DFT results

We ran PET-OMat-S (machine-learned potential) on rhombohedral NiCoMo2Si2 in R-3m and found that its Voigt–Reuss–Hill shear modulus is 27.66 GPa, its isotropic Young's modulus in the Voigt–Reuss–Hill (VRH) scheme is 78.92 GPa, its single-crystal elastic constant C11 is 200.7 GPa, its single-crystal elastic constant C12 is 176.9 GPa, its single-crystal elastic constant C13 is 160.8 GPa and its single-crystal elastic constant C33 is 214.9 GPa. When rhombohedral ZrSnO3 in R3m (+0.5% biaxial strain in the (0001) plane) is calculated with DFT (PBEsol), the out-of-plane strain ε_⊥ for the (0001) orientation is -0.560 %.